{"compound": "monoclinic Mn1 Np2 Te6 Tl3", "space_group": "C2/m", "method": "r²SCAN+rVV10", "manganese site moment [μ_B]": 4.45, "neptunium site moment [μ_B]": 3.69}
{"compound": "tetragonal Ta1 Ti2 Zn2", "space_group": "I4/mmm", "method": "r2SCAN meta-GGA", "absolute value of the spin moment μS at the Ti site (SOC included) [μ_B]": 0.58}
{"compound": "orthorhombic Co2 Hf1 Si1", "space_group": "Cmcm", "method": "r2SCAN meta-GGA", "net magnetic moment μ [μB per atom]": 0.00}
{"compound": "orthorhombic Ni1 S5 Ta1", "space_group": "Cmcm", "method": "HSE06 hybrid DFT", "calculated bandgap [eV]": 0.00}
{"compound": "rhombohedral Ni8 Sc3 Zn1", "space_group": "R3m", "method": "r2SCAN meta-GGA", "Ni–Ni nearest-neighbor distance [Å]": 2.37, "first-neighbor distance r(Sc–Ni) [Å]": 2.71, "first-neighbor distance r(Ni–Zn) [Å]": 2.74}
{"compound": "C5H6AuCl2N11", "space_group": "P-1", "method": "r²SCAN+rVV10", "first-neighbor distance r(C–H) [Å]": 1.08, "N–N nearest-neighbor distance [Å]": 1.14, "first-neighbor distance r(C–N) [Å]": 1.35, "C–C nearest-neighbor distance [Å]": 1.36, "first-neighbor distance r(C–Cl) [Å]": 1.68, "first-neighbor distance r(Au–C) [Å]": 2.01}
{"compound": "monoclinic As7 Ge1 Hf4", "space_group": "Pm", "method": "r2SCAN meta-GGA", "mean net atomic charge of Hf from Bader analysis [e]": 1.74, "mean net atomic charge of Ge from Bader analysis [e]": -0.37, "mean net atomic charge of As from Bader analysis [e]": -0.94}
{"compound": "triclinic C10H14CuN2O7S2", "space_group": "P-1", "method": "r²SCAN+rVV10", "V/N [Å^3/atom]": 9.5}
{"compound": "orthorhombic Pd5 Rh1", "space_group": "Cmmm", "method": "r2SCAN meta-GGA", "Pd–Pd nearest-neighbor distance [Å]": 2.74, "first-neighbor distance r(Rh–Pd) [Å]": 2.74}
{"compound": "orthorhombic Al1 La3 Zn1", "space_group": "Cmcm", "method": "r2SCAN meta-GGA", "mean Bader atomic volume of lanthanum [Å³]": 29.1, "mean Bader atomic volume of zinc [Å³]": 27.4, "mean Bader atomic volume of aluminum [Å³]": 32.2}
{"compound": "rhombohedral K1 La1 Po2", "space_group": "R-3m", "method": "r²SCAN+rVV10 shifted to the HSE06 gap", "real part of the refractive index at 589 nm with the electric field perpendicular to c": 3.11, "n (E ∥ c, λ = 589 nm)": 2.75}
{"compound": "monoclinic C3H8NNaO6S", "space_group": "P21/c", "method": "r²SCAN+rVV10 shifted to the HSE06 gap", "n (E ∥ b, λ = 589 nm)": 1.56, "index of refraction at 35° to the a-axis for a wavelength of 589 nm": 1.59, "refractive index at 589 nm at 54° to the c axis": 1.60}